Calculations on the band of the antisymmetric N-H stretch of hydrogen-bonded NH2 bonded to Si (one mode per cell) at the reacting site after the step N-H* + Hf(NMe2)4 → N-Hf(NMe2)3* + HNMe2 on amorphous Si3N4 at surface coverages of 4.3 nm⁻² for NH2 and 4.3 nm⁻² for NH (A_cell = 1.2 nm²) with r²SCAN+rVV10 (remark: not checked against measurements; one small patch, and a learned potential made the glass; the product may have lower forms) yield an IR band intensity per simulation cell (electric field along the surface normal) of 0.8 km/mol.

Calculations on the band of the symmetric C-H stretch of CH3 bonded to N (2 modes per cell) at the reacting site before the step (O)2Hf(NEtMe)2* + H2O → (O)2Hf(NEtMe)(OH)* + HNEtMe (earlier: Hf(NEtMe)4 binds at O-H and loses NEtMe as HNEtMe, then the grafted group loses NEtMe as HNEtMe to another O-H) on amorphous SiO2 with 4.1 OH per nm² (1.5 nm² cell) with DFT-PBEsol (remark: not checked against measurements; one small patch, and a learned potential made the glass; rough, from few k-points) yield an infrared band strength per cell, summed over the two in-plane axes of 89 km/mol.

Calculations on the band of the Ge-H stretch of GeH bonded to three Ge (one mode per cell) at the reacting site after the step SiH3CH3(g) → SiH2CH3* + H* (at the two atoms of one dimer (bare Ge and bare Ge)) on clean (2 × 1) Ge(001) surface (A_cell = 2.6 nm²) with DFT-PBEsol (remark: not checked against measurements; the product may have lower forms; rough, from few k-points) yield an infrared band strength per cell, summed over the two in-plane axes of 16 km/mol.

Calculations on the band of the in-plane vibration of H bonded to three Mo (mixed with the up-and-down vibration of H bonded to three Mo; the 2nd highest in wavenumber of 3 such; one mode per cell) at the reacting site before the step SiH2* → SiH* + H* (earlier: SiH4 dissociates at its bond to H, then the fragment gives H to the face) on bare molybdenum (110) substrate (A_cell = 1.1 nm²) with r²SCAN+rVV10 (remark: not checked against measurements) yield an IR band intensity per simulation cell (electric field along the surface normal) of 0.0 km/mol.

With rev-vdW-DF2, we obtain for the band of the Ge-H stretch of GeH bonded to Ge and two Si (one mode per cell) at the reacting site after the step SiH2* → SiH* + H* (bridging neighbouring atoms of two dimers in one row (Ge and Ge)) on Si(001)-(2×1) with its outermost layer of Ge, otherwise bare (A_cell = 2.4 nm²) (remark: not checked against measurements; the product may have lower forms) an IR band intensity per simulation cell (electric field along the surface normal) of 17 km/mol.

With DFT-PBEsol, we obtain for the band of the Si-F stretch of F bonded to Ru and Si (mixed with the Si-F stretch of F bonded to Si; one mode per cell) at the reacting site before the step F* + SiF3* → SiF4 (earlier: SiF4 dissociates at its bond to F) on bare ruthenium (0001) substrate (A_cell = 1.0 nm²) (remark: not checked against measurements) an IR band intensity per simulation cell (electric field along the surface normal) of 19 km/mol.

Calculations on the band of the symmetric C-H stretch of CH3 bonded to C (2 modes per cell) at the reacting site after the step O-H* + GaEt3 → O-GaEt2* + C2H6 on hydroxylated (-111) face of monoclinic-phase HfO2 with singly coordinated OH at 2.3 nm⁻² and bridging OH at 2.3 nm⁻² (A_cell = 1.3 nm²) with r²SCAN+rVV10 (remark: not checked against measurements; the product may have lower forms) yield an IR band intensity per simulation cell (electric field along the surface normal) of 27 km/mol.